{"compound": "low-density amorphous InGaZnO4 (5.24 g/cm³)", "system": "In atom (bonded to 5 O at 2.10 to 2.19 Å), quenched, defect-free, sample ID 5", "method": "r²SCAN with semicore states", "remark": "such values missed their lab check, which had only other elements; a learned potential made the glass", "¹¹⁵In nuclear quadrupole coupling constant (C_Q) [MHz]": -170}
{"compound": "a-SiO2 with a surface OH coverage of 4.1 per nm²", "system": "reaction O-H* + HfCp(OMe)3 → O-Hf(C5H5)(OMe)2* + MeOH (HfCp(OMe)3 = (cyclopentadienyl)trimethoxohafnium) at a full inhibitor layer of (dimethylamino)trimethylsilane (bound by SiMe3(NMe2) + H* → SiC3H9* + C2H7N; 2.8 per nm²), 1.45 nm² supercell, gas pressure 10 Pa", "method": "transition-state theory on HSE06-D3(BJ)//r²SCAN+rVV10", "remark": "not checked against measurements; one patch of a glass that a learned potential made; the slab has a lower form; with estimated vibrations", "log10 of the net turnover frequency in s⁻¹ at 150 °C, neglecting competing reactions": -16.6, "log10 of the net turnover frequency in s⁻¹ at 250 °C, neglecting competing reactions": -14.8, "log10 of the net turnover frequency in s⁻¹ at 350 °C, neglecting competing reactions": -13.6}